DFT results

According to r2SCAN+rVV10, KAgHg(CN)<sub>3</sub> (C2/m, No. 12) has an energy of formation of 0.15 eV/atom.
At the DFT-PBE level, FeRh<sub>3</sub> (Pm-3m, No. 221) shows an energy of formation of -0.06 eV/atom.
According to r2SCAN+U+rVV10, TiBr<sub>2</sub> (P-3m1, No. 164) has an energy of formation of -1.47 eV/atom. Experiment gives TiBr2 (P-3m1) a formation enthalpy of -402 kJ/mol (298 K).
According to DFT-r2SCAN, Y<sub>4</sub>Pt<sub>7</sub>Ga<sub>6</sub> (Im-3m, No. 229) has an energy of formation of -1.13 eV/atom.
According to DFT-r2SCAN, Mn<sub>2</sub>CoH<sub>5</sub> (I4mm, No. 107) has an energy of formation of -0.10 eV/atom.
According to r2SCAN+U, Na<sub>2</sub>FeRuO<sub>4</sub> (P2/m, No. 10) has an energy of formation of -1.60 eV/atom.
According to DFT-r2SCAN, Sc<sub>2</sub>MgGa<sub>2</sub> (P4/mbm, No. 127) has an energy of formation of -0.57 eV/atom.
At the r2SCAN+D4 level, NbBr<sub>3</sub> (Pmmn, No. 59) shows an energy of formation of -1.06 eV/atom.
According to DFT-r2SCAN, RbPd<sub>2</sub>Tl (Cmmm, No. 65) has an energy of formation of -0.17 eV/atom.
According to r2SCAN+U, Ni<sub>2</sub>FeCr<sub>3</sub>O<sub>8</sub> (R3m, No. 160) has an energy of formation of -1.93 eV/atom.
At the DFT-HSE06 level, CsSbF<sub>6</sub> (P6<sub>3</sub>/mmc, No. 194) shows an energy of formation of -2.67 eV/atom.
At the r2SCAN+U level, FeVO4 (F-43m) shows an energy of formation of -2.01 eV/atom. Experiment gives FeVO4 (P-1) a formation enthalpy of -277.72 kcal/mol (298 K).
At the r2SCAN+U level, MnCr<sub>2</sub>O<sub>5</sub> (Cc, No. 9) shows an energy of formation of -2.14 eV/atom.
According to DFT-PBEsol, Li<sub>4</sub>SnS<sub>4</sub> (C2, No. 5) has an energy of formation of -1.04 eV/atom.
At the DFT-r2SCAN level, ScNb<sub>3</sub>B<sub>8</sub> (P6/mmm, No. 191) shows an energy of formation of -0.85 eV/atom.
At the DFT (LDA) level, Pt6Ga2Al7 (R-3) shows an energy of formation of -0.93 eV/atom.
At the DFT-HSE06 level, wurtzite AlN (P63mc) shows an energy of formation of -1.51 eV/atom. Experiment gives it a formation enthalpy of -318.6 kJ/mol, or -1.651 eV/atom (298 K).
At the DFT-PBE level, Ti<sub>2</sub>InN (P6<sub>3</sub>/mmc, No. 194) shows an energy of formation of -1.07 eV/atom.
At the DFT-r2SCAN level, SrLa<sub>2</sub>O<sub>4</sub> (Pm, No. 6) shows an energy of formation of -3.43 eV/atom.
At the r2SCAN+U level, Cs<sub>2</sub>MnVF<sub>6</sub> (P-6m2, No. 187) shows an energy of formation of -3.02 eV/atom.
At the DFT-r2SCAN level, LaPd<sub>2</sub>In (P6<sub>3</sub>/mmc, No. 194) shows an energy of formation of -0.85 eV/atom.
According to DFT-PBE, Ta<sub>3</sub>V<sub>2</sub>Ga<sub>3</sub>C (P6<sub>3</sub>/mcm, No. 193) has an energy of formation of -0.43 eV/atom.
According to PBE0, Mn<sub>2</sub>FeAsO<sub>6</sub> (R3, No. 146) has an energy of formation of -1.70 eV/atom.
At the DFT-r2SCAN level, Zr<sub>2</sub>TiNi<sub>9</sub> (P6<sub>3</sub>/mmc, No. 194) shows an energy of formation of -0.42 eV/atom.
According to DFT-r2SCAN, SnBr<sub>2</sub> (Pmn2<sub>1</sub>, No. 31) has an energy of formation of -0.79 eV/atom. In the lab, SnBr2 (Pnma) shows a formation enthalpy of -63.6 kcal/mol (single crystal, 298 K).
At the r2SCAN+U+rVV10 level, ZnMn3O2Cl4 (C2) shows an energy of formation of -1.63 eV/atom.
At the DFT-r2SCAN level, Ba<sub>2</sub>PbFeO<sub>6</sub> (P4mm, No. 99) shows an energy of formation of -2.03 eV/atom.
According to r2SCAN+U, low quartz (SiO<sub>2</sub>) has an energy of formation of -3.12 eV/atom. As measured, it has a formation enthalpy of -910.86 kJ/mol, or -3.1468 eV/atom (low quartz, 298.15 K, fluorine combustion calorimetry).
At the r2SCAN+U+rVV10 level, ScVO<sub>3</sub> (Cc, No. 9) shows an energy of formation of -3.21 eV/atom.
According to HSEsol, BaCu<sub>2</sub>TiSe<sub>4</sub> (Pbcm, No. 57) has an energy of formation of -1.22 eV/atom.
At the DFT-r2SCAN level, La<sub>2</sub>BrCl<sub>2</sub> (C2/m, No. 12) shows an energy of formation of -2.09 eV/atom.
According to r2SCAN+U, Rb2TiO3 (Cmcm) (no spin) has an energy of formation of -2.59 eV/atom.